## baddeleyite-type hafnium dioxide, Sr_Hf-Ta_Hf complex, charge -2, spin 1/2, about C1 symmetry, nucleus: Sr with 7 O at 2.28 to 2.47 Å, part of the defect, 3.32 Å from the atom with the most spin
HSE06 results
remark: the isotropic part lacks core polarization
⁸⁷Sr A-tensor principal component with the smallest absolute value: 0.06 MHz
intermediate-magnitude principal value of the ⁸⁷Sr hyperfine tensor: 0.08 MHz
⁸⁷Sr hyperfine principal component Azz (largest in magnitude): -0.24 MHz